DFT results

Within PBEsol + Landauer transport, the Mg impurity in the coherent twin boundary (Σ3 [1-10](111) symmetric tilt) of FCC Cu (substituting for Cu, 1.51 solute atoms per nm²) (remark: the same calculation in r2SCAN missed its lab check on pure metals' clean boundaries; the solute hardly binds there; the solute's site lies off the boundary plane; may not be converged) is found to have a solute-induced increase in specific grain boundary resistance of 0.0057 fΩ m², a specific resistance of 0.0323 fΩ m², a mean electron reflection probability of 3.48 % and a Landauer G/A of 1.076 ×10¹⁵ S/m².
Si at the Σ13 (510)[001] symmetric tilt grain boundary in bcc W (interstitial, 1.3 solute atoms per nm²) was studied in PBEsol+SOC + Landauer transport (remark: the same calculation in r2SCAN missed its lab check on pure metals' clean boundaries; may not be converged), where its solute-induced increase in specific grain boundary resistance equals 0.010 fΩ m², its specific resistance equals 0.952 fΩ m², its mean electron reflection probability equals 43.6 % and its Landauer G/A equals 0.4583 ×10¹⁵ S/m².
Within LAK + Landauer transport, the (21-31) twin boundary in hcp ruthenium containing fluorine impurities (substituting for Ru, 1.07 solute atoms per nm²) (remark: the same calculation in r2SCAN missed its lab check on pure metals' clean boundaries; may not be converged) is found to have a solute-induced increase in specific grain boundary resistance of 0.075 fΩ m², a specific resistance of 0.853 fΩ m², a mean electron reflection probability of 56.5 % and a Landauer G/A of 0.6617 ×10¹⁵ S/m².
Within PBEsol + Landauer transport, Ag at the Σ9 (221)[1-10] symmetric tilt boundary in face-centred cubic Rh (substituting for Rh, 4.62 solute atoms per nm²) (remark: the same calculation in r2SCAN missed its lab check on pure metals' clean boundaries; may not be converged) is found to have a solute-induced increase in specific grain boundary resistance of 0.144 fΩ m², a specific resistance of 0.551 fΩ m², a mean electron reflection probability of 55.3 % and a Landauer G/A of 1.003 ×10¹⁵ S/m².